DFT results

Task: estimate the HSE06 on r2SCAN geometries result for a Zn atom (bonded to 4 O; 2.96 Å from the defect) at interstitial H (charge +1; as a hydroxyl; nearest metals Zn at 2.4 Å, In at 2.6 Å, In at 2.7 Å, Zn at 2.9 Å and Zn at 3.0 Å) in amorphous In-Ga-Zn oxide (In:Ga:Zn = 1:1:2) (remark: such values missed their lab check; a learned potential made the glass).
Answer: ⁶⁷Zn C_Q 41.1 MHz

Task: estimate the HSE06 on r2SCAN geometries result for a Zn atom (bonded to 4 O; 3.00 Å from the defect) at interstitial H (charge -1; as H on metal; nearest metals Zn at 1.6 Å, Zn at 1.7 Å, In at 3.0 Å, Zn at 3.0 Å and In at 3.1 Å) in amorphous In-Zn oxide (In:Zn = 1:3) (remark: such values missed their lab check; a learned potential made the glass; the structure isn't a minimum in HSE06; usually not the lowest form at this charge).
Answer: ⁶⁷Zn C_Q 20.6 MHz

Task: estimate the HSE06 on r2SCAN geometries result for a Zn atom (bonded to 4 O; 3.84 Å from the defect) at an O vacancy holding one H (charge +1; as H on metal; the missing O was bonded to 2 Ga and 1 Zn; nearest metals Ga at 1.8 Å, Zn at 2.1 Å, Ga at 2.7 Å, Ga at 3.6 Å and Ga at 3.6 Å) in amorphous Ga-Zn-O with Ga:Zn = 2:1 (remark: such values missed their lab check; a learned potential made the glass).
Answer: ⁶⁷Zn C_Q 28.2 MHz

Task: estimate the r²SCAN result for a Zn atom (bonded to 4 O; 3.83 Å from the defect) at interstitial H (charge -1; as a hydroxyl; nearest metals Zn at 2.3 Å, Zn at 2.3 Å, Zn at 2.6 Å, In at 2.6 Å and In at 2.6 Å) in amorphous In-Zn-O with In:Zn = 1:5 (remark: such values missed their lab check; a learned potential made the glass; metals trap two of the electrons, and in HSE06 such forms are almost never as stable as charge +1).
Answer: ⁶⁷Zn C_Q -14.3 MHz and asymmetry ηQ of the quadrupole coupling tensor 0.07

Task: estimate the LAK on r2SCAN geometries result for a Zn atom (bonded to 6 O at 2.05 to 2.25 Å) in amorphous In-Zn-O with In:Zn = 1:1 (defect-free, melt-quenched sample 6) (remark: such values missed their lab check; a learned potential made the glass).
Answer: ⁶⁷Zn C_Q -7.6 MHz

Q: What does HSE06 on r2SCAN geometries give for a Zn atom (bonded to 4 O; 2.17 Å from the defect) at an O vacancy (charge +2; the missing O was bonded to 1 Ga and 2 Zn; nearest metals Zn at 2.0 Å, Ga at 2.0 Å, Zn at 2.2 Å, Ga at 3.2 Å and Zn at 3.2 Å) in amorphous Ga-Zn-O with Ga:Zn = 1:2 (remark: such values missed their lab check; a learned potential made the glass; includes a lasting rearrangement of the glass)?
A: The ⁶⁷Zn C_Q is 19.5 MHz.

Task: estimate the r²SCAN result for a Zn atom (bonded to 3 O; to 4 O without the defect; 1.81 Å from the defect) at an O vacancy (charge 0; the missing O was bonded to 2 Ga and 2 Zn; nearest metals Ga at 1.3 Å, Zn at 1.8 Å, Zn at 2.0 Å, Ga at 2.4 Å and Ga at 3.2 Å) in amorphous In-Ga-Zn-O (In:Ga:Zn = 1:2:1) (remark: such values missed their lab check; a learned potential made the glass; includes a lasting rearrangement of the glass).
Answer: ⁶⁷Zn C_Q 29.2 MHz and asymmetry ηQ of the quadrupole coupling tensor 0.24

Task: estimate the LAK on r2SCAN geometries result for a Zn atom (bonded to 4 O; 2.69 Å from the defect) at interstitial H (charge -1; as a hydroxyl; nearest metals Zn at 2.4 Å, Zn at 2.7 Å, In at 2.7 Å, In at 2.9 Å and In at 2.9 Å) in amorphous In-Ga-Zn-O (In:Ga:Zn = 3:1:1) (remark: such values missed their lab check; a learned potential made the glass; metals trap two of the electrons, and in HSE06 such forms are almost never as stable as charge +1; includes a lasting rearrangement of the glass).
Answer: ⁶⁷Zn C_Q -15.3 MHz